Calculated properties

We ran DFT (PBE) on rhombohedral O₁₁Ta₂W₂ (space group #166) and found that its E_form is -2.5 eV atom⁻¹.
When tetragonal Co₄Li₂O₅ (space group #119) is calculated with HSE06 hybrid DFT, the calculated band-gap energy is 2.8 eV.
When tetragonal Ir₄Ta₂TiW (space group #123) is calculated with DFT (PBE), the E_form is -0.5 eV atom⁻¹.
We ran the RPA on formation and cohesion (on PBEsol's orbitals) on hexagonal AsHgK (space group #194) and found that its RPA cohesive energy is 1.72 eV atom⁻¹.
Experimentally, Ca(OH)2 (P-3m1) has a cohesive energy of 2097.9 kJ/mol (298 K, standard enthalpy of atomisation). Experimentally, Ca(OH)2 (portlandite, P-3m1) has a density of 2.3 g/cm³. We ran DFT (PBE) on orthorhombic CaO·H₂O (space group #59) and found that its density ρ is 2.46 g/cc, its E_compound − E_competing phases is 129 meV per atom and its cohesion energy is 4.29 eV atom⁻¹.
When ZnCoAl4O8 (space group F-43m) is calculated with r²SCAN+U, the calculated band-gap energy is 4.1 eV.
When tetragonal F₂O₂S (space group #92) is calculated with r²SCAN+D4, the density ρ is 2.31 g/cc and the E_compound − E_competing phases is -81 meV per atom.
When monoclinic B₃DyO₆ (space group #15) is calculated with r²SCAN+rVV10, the mean atomic volume is 10 A^3/atom.
When ScAgGe (space group P-62m) is calculated with r2SCAN meta-GGA, the E_form is -0.6 eV atom⁻¹.
When hexagonal AuBaCd (space group #194) is calculated with r2SCAN meta-GGA, the mean atomic volume is 31 A^3/atom.
When LiIrP2 (space group P63/mmc) is calculated with r2SCAN meta-GGA, the mean atomic volume is 14 A^3/atom.
When orthorhombic GaI (space group #62) is calculated with r²SCAN+rVV10, the mean atomic volume is 31 A^3/atom.
We ran HSE06 hybrid DFT on Ag2CuO2 (space group Immm) and found that its calculated Eg (direct) is 0.95 eV and its density ρ is 7.58 g/cc.
In experiments on CsI (Pm-3m), the formation enthalpy is -346.6 kJ/mol (298 K). We ran DFT (PBE) on CsI (space group P63/mmc) and found that its E_form is -1.5 eV atom⁻¹.
When monoclinic BeO₅Se₂ (space group #5) is calculated with r²SCAN+rVV10, the mean atomic volume is 14 A^3/atom.
We ran r2SCAN meta-GGA on hexagonal BaCaLi (space group #194) and found that its mean atomic volume is 44 A^3/atom.